Task: estimate the DD-r2SCANH result for CsSnAlF6 (P1, triclinic).
Answer: computed band gap 7.94 eV

Q: What does HSE06+D3 give for H4GeNCl3 (R3, rhombohedral)?
A: The computed smallest direct gap is 3.678 eV.

Q: What does DD-RSH-CAM give for ordered Mg0.5Hg0.5O (R-3m, rhombohedral)?
A: The computed band gap is 4.36 eV.

Q: What does PET-MAD-S 1.6 (machine-learned potential) give for Ba2Zn2SiSn (P-6m2, hexagonal)?
A: The formation energy is -0.55 eV/atom.